Compound	Symmetry	System	Functional	Remark	Unstable stacking fault energy γ_usf with relaxation only normal to the slip plane [mJ/m²]	Fractional slip displacement at the energy maximum, relaxed only along the plane normal
CoSn	P6/mmm, #191	glide on (0001) with slip vector 1/3[11-20], cut between adjacent atomic planes with a spacing of 2.10 Å	r2SCAN	not checked against measurements; a lower, probably false magnetic state was set aside	1306	0.33